| crystal | system | method | remark | surface formation energy (mean of both faces, relative to the crystal and free NH3 at 0 K) [J/m²] | E_form from bulk monoclinic P21/c and free molecular NH₃ at 0 K [meV per cation] | binding energy per adsorbed NH₃ relative to the pristine film (negative for favorable binding) [eV] |
|---|---|---|---|---|---|---|
| free-standing (110) slab of monoclinic (P21/c) HfO₂ with 8 cation layers | 38 Å² surface cell, 3 NH₃ added to each of the top and bottom faces | r²SCAN+rVV10 | not checked against measurements | 0.35 | 104.4 | -1.219 |